Computed values

When the reaction aniline → NHPh* + H* (by N-H scission, opening one of the surface's Si-O bonds) on (101) face of α-cristobalite (SiO2) bearing 4.9 chlorine atoms per square nanometer (1.63 nm² cell, gas at 10 Pa) is calculated with transition-state theory on rev-vdW-DF2//r2SCAN+rVV10 (remark: this method missed its lab check on sticking probabilities; with estimated vibrations), the log10 of the surface reaction rate constant relative to the adsorbed state, k in s⁻¹, T = 250 °C is -5.1.